DFT results

* Y5ZrSb6 [C2/m]: DFT-PBEsol bulk modulus K 71 GPa
* Y2ScIrGa3SnGe [Pm]: PET-MAD-S 1.6 (machine-learned potential) bulk modulus K 83 GPa
* Mn3Fe4Pd3Ni4 [P4mm, tetragonal]: DFT-PBEsol bulk modulus K 178 GPa
* CaMgC3 [Pmn21, orthorhombic]: AM05 bulk modulus K 73 GPa
* TlAsTe2 [R-3m, rhombohedral]: SevenNet-l3i5 (machine-learned potential) bulk modulus K 29 GPa
* HfNb2C3 [P-3m1]: DFT-PBEsol bulk modulus K 296 GPa
* Ag2HgSiSeTe3 [Cm, monoclinic]: DFT-PBEsol bulk modulus K 42 GPa
* ordered HfS0.25Se0.25Te1.5 [Pm, monoclinic]: SevenNet-0+D3(BJ) (machine-learned potential) bulk modulus K 41 GPa
* Y6CSe3S2 [C2/m]: PET-MAD-S 1.6 (machine-learned potential) bulk modulus K 80 GPa
* Zr4V8W4C7N [Fmm2, orthorhombic]: MACE-MPA-0 (machine-learned potential) bulk modulus K 251 GPa
* Ca2PtAl3 [R-3m, rhombohedral]: DFT-PBEsol bulk modulus K 82 GPa
* Al2Se2Te [Immm]: MACE-MPA-0 (machine-learned potential) bulk modulus K 44 GPa
* La2AsSe [P4/mmm, tetragonal]: DFT-PBEsol bulk modulus K 76 GPa
* Sc4RhCu2Ga [R-3m]: PET-OMat-S (machine-learned potential) bulk modulus K 94 GPa
* Y2Rh3Cu [R-3m]: MACE-MPA-0 (machine-learned potential) bulk modulus K 124 GPa
* RuPt8 [I4/mmm, tetragonal]: PET-OMat-S (machine-learned potential) bulk modulus K 239 GPa
* ordered Mg0.5Hg0.5S [Cm, monoclinic]: PET-MAD-S 1.6 (machine-learned potential) bulk modulus K 56 GPa
* ordered In0.5Ga0.5Te0.5S0.5 [Pm, monoclinic]: rev-vdW-DF2 bulk modulus K 26 GPa
* Sr5CaO6 [C2/m, monoclinic]: DFT (LDA) bulk modulus K 110 GPa
* Na2CdSiSeS3 [Cm, monoclinic]: PET-OMAD-S (machine-learned potential) bulk modulus K 33 GPa
* NiAs-type NiPo: DFT-PBEsol bulk modulus K 105 GPa
* NbNiCuAl [I-4m2]: DFT-r2SCAN bulk modulus K 183 GPa
* Co6BSnPb [F-43m, cubic]: DFT-r2SCAN bulk modulus K 132 GPa
* Cd4SeTe2S [Pm]: DFT-PBEsol bulk modulus K 47 GPa
* Mg2AgGaS4 [I-42m, tetragonal]: DFT-PBEsol bulk modulus K 64 GPa
* ZrTa4C5 [I4/mmm]: PET-OMAD-S (machine-learned potential) bulk modulus K 287 GPa
* Mg2Co3Ga [P63/mmc, hexagonal]: PET-OMat-S (machine-learned potential) bulk modulus K 110 GPa
* SrCaScAgTe4 [P2/m, monoclinic]: DFT-PBEsol bulk modulus K 48 GPa
* ZrRuIrAl [F-43m]: DFT-PBEsol bulk modulus K 224 GPa
* CoGe [R-3m, rhombohedral]: PET-OMat-S (machine-learned potential) bulk modulus K 146 GPa
* ordered Rb2KAs0.5P0.5 [C2/m, monoclinic]: MACE-MPA-0 (machine-learned potential) bulk modulus K 15 GPa
* VMo4Ir5 [P4/mmm]: PET-OMAD-S (machine-learned potential) bulk modulus K 302 GPa